First-principles data

Within r2SCAN+rVV10, NH2 on W(110) with one threefold-hollow O per two surface W atoms in a (2×1) arrangement (molecular adsorption, coverage 0.88 nm⁻²) is found to have a shortest bond from adsorbate N to surface W of 2.12 Å and a largest change in N-H bond length on adsorption of -0.010 Å.